{"formula": "BaMgBiF", "sg": "P4/nmm", "case": "(100) face, t_film = 7.0 Å", "xc": "HSE06", "specific surface energy [J m-2]": 0.60}
{"formula": "Sr2Cu3O5", "sg": "Cmmm", "case": "(100) face, t_film = 5.8 Å", "xc": "r2SCAN", "specific surface energy [J m-2]": 1.03}